Computed values

ZnTe [F-43m, cubic], antimony substitutional on zinc, total spin moment of 0 μB in the +1 charge state and 1 μB in the 0 charge state; HISS + one-dimensional multiphonon theory with HSE06 coupling (remark: one vibration describes it poorly; from an extrapolated curve; such values missed their lab check badly, and real capture can be far faster); direct multiphonon electron capture cross-section at room temperature, charge state +1: 6.1e-14 cm²
sapphire (Al2O3), interstitial hydrogen atom paired with a carbon substitutional on oxygen, overall spin moment 0 μB when the defect charge is +3, 1 μB when it is +2, metastable arrangement when it is +2; HISS + one-dimensional multiphonon theory with HSE06 coupling (remark: it has rearranged away from the named sites; one charge is never the lowest (negative U); the carrier changes its orbital on the way; one vibration describes it poorly; from an extrapolated curve; such values missed their lab check badly, and real capture can be far faster); direct multiphonon electron capture cross-section at room temperature, charge state +3: 1.7e-14 cm²
diamond cubic Si [Fd-3m, cubic], silicon interstitial paired with a germanium substitutional, total spin moment of 0 μB in the +2 charge state and 1 μB in the +1 charge state; HSE06 + one-dimensional multiphonon theory (remark: one charge is never the lowest (negative U); from an extrapolated curve; near or past the s-wave limit, so it only shows fast capture; such values missed their lab check badly, and real capture can be far faster); direct multiphonon electron capture cross-section at room temperature, charge state +2: 1.2e-13 cm²; direct multiphonon electron capture cross-section at 150 K, charge state +2: 4.8e-14 cm²; direct multiphonon electron capture cross-section at 450 K, charge state +2: 1.8e-13 cm²; nonradiative electron capture coefficient at room temperature, direct multiphonon emission, for a center initially in charge state +2: 2.4e-06 cm³/s; E_a of the electron capture cross section around 300 K, defect initially in charge state +2: 0.03 eV
monoclinic HfO2, vacancy on the oxygen sublattice paired with a tungsten substitutional on hafnium, 3-fold Hf-coordinated O site, mean distance 2.08 Å, total magnetic moment 3 μB for q = -1 and 2 μB for q = -2; r²SCAN + one-dimensional multiphonon theory with HSE06 coupling (remark: the spin is unsure; the carrier changes its orbital on the way; from an extrapolated curve; other routes probably dominate; such values missed their lab check badly, and real capture can be far faster); direct multiphonon electron capture cross-section at room temperature, charge state -1: 6.6e-19 cm²
4H-SiC [P63mc, hexagonal], interstitial hydrogen atom paired with a silicon-on-carbon antisite defect, at the k site of the C sublattice, magnetization 1 μB (charge state 0) and 0 μB (charge state -1), metastable geometry in charge state 0; DD-r²SCAN + one-dimensional multiphonon theory with HSE06 coupling (remark: one charge is never the lowest (negative U); other routes probably dominate; such values missed their lab check badly, and real capture can be far faster); direct multiphonon electron capture cross-section at room temperature, charge state 0: 2.7e-24 cm²; hole capture cross section by direct multiphonon emission at room temperature for the defect in charge state -1: 1.1e-21 cm²
monoclinic ZrO2 [P21/c], Pd on Zr's site, net spin 0 μB at charge -2 and 1 μB at charge -3; HISS + one-dimensional multiphonon theory with HSE06 coupling (remark: other routes probably dominate; such values missed their lab check badly, and real capture can be far faster); direct multiphonon electron capture cross-section at room temperature, charge state -2: 5.8e-21 cm²
wurtzite AlN, aluminum interstitial, total spin moment of 0 μB in the +1 charge state and 1 μB in the 0 charge state; DD-r²SCAN + one-dimensional multiphonon theory with HSE06 coupling (remark: other routes probably dominate; such values missed their lab check badly, and real capture can be far faster); direct multiphonon electron capture cross-section at room temperature, charge state +1: 3.1e-15 cm²
β-Ga2O3, cadmium substitutional on gallium, 6-fold O-coordinated Ga site, mean distance 2.00 Å, total magnetic moment 2 μB for q = +1 and 1 μB for q = 0; HSE06 + one-dimensional multiphonon theory (remark: the host also self-traps holes; such values missed their lab check badly, and real capture can be far faster); hole capture cross section by direct multiphonon emission at room temperature for the defect in charge state 0: 8.9e-16 cm²; hole capture cross section by direct multiphonon emission at 150 K for the defect in charge state 0: 1.4e-15 cm²; hole capture cross section by direct multiphonon emission at 450 K for the defect in charge state 0: 6.4e-16 cm²; nonradiative hole capture coefficient at room temperature, direct multiphonon emission, for a centre initially in charge state 0: 5.3e-09 cm³/s; apparent activation energy E_σ for hole capture at charge 0, from the cross-section near 300 K: -0.02 eV
wurtzite ZnO, phosphorus substitutional on oxygen, total spin moment of 1 μB in the +4 charge state and 0 μB in the +3 charge state; DD-r²SCAN + one-dimensional multiphonon theory with HSE06 coupling (remark: it has rearranged away from the named sites; one charge is never the lowest (negative U); the same atoms are lower as another defect; an unsure charge correction; one vibration describes it poorly; from an extrapolated curve; depends on where the coupling is taken; such values missed their lab check badly, and real capture can be far faster); direct multiphonon electron capture cross-section at room temperature, charge state +4: 9.3e-16 cm²
wurtzite GaN [P63mc], vacancy of Ga next to interstitial F, net spin 1 μB at charge +1 and 2 μB at charge 0; HSE06 + one-dimensional multiphonon theory (remark: the spin is unsure; may be a broken-symmetry spin state; the same atoms are lower as another defect; such values missed their lab check badly, and real capture can be far faster); hole capture cross section by direct multiphonon emission at room temperature for the defect in charge state 0: 2.2e-16 cm²; hole capture cross section by direct multiphonon emission at 150 K for the defect in charge state 0: 1.4e-16 cm²; hole capture cross section by direct multiphonon emission at 450 K for the defect in charge state 0: 3.1e-16 cm²; nonradiative hole capture coefficient at room temperature, direct multiphonon emission, for a centre initially in charge state 0: 2.2e-09 cm³/s; apparent activation energy E_σ for hole capture at charge 0, from the cross-section near 300 K: 0.02 eV
ZnGaInO4 [P2/m, monoclinic], vacancy on the gallium sublattice paired with a tungsten substitutional on indium, with an ordered cation distribution, In sublattice site surrounded by 6 O at 2.19 Å on average, net spin moment 2 μB when the charge is +2 and 1 μB when it is +1; DD-r²SCAN + one-dimensional multiphonon theory with HSE06 coupling (remark: from an extrapolated curve; other routes probably dominate; such values missed their lab check badly, and real capture can be far faster); direct multiphonon electron capture cross-section at room temperature, charge state +2: 3.8e-19 cm²
zinc-blende GaAs, vacancy on the gallium sublattice paired with a carbon substitutional on arsenic, total spin moment of 2 μB in the -2 charge state and 1 μB in the -3 charge state; HSE06 + one-dimensional multiphonon theory (remark: the pair isn't bound at some charges; other routes probably dominate; such values missed their lab check badly, and real capture can be far faster); direct multiphonon electron capture cross-section at room temperature, charge state -2: 2.6e-20 cm²; direct multiphonon electron capture cross-section at 150 K, charge state -2: 2.2e-22 cm²; direct multiphonon electron capture cross-section at 450 K, charge state -2: 1.8e-19 cm²; nonradiative electron capture coefficient at room temperature, direct multiphonon emission, for a center initially in charge state -2: 1.2e-12 cm³/s; E_a of the electron capture cross section around 300 K, defect initially in charge state -2: 0.15 eV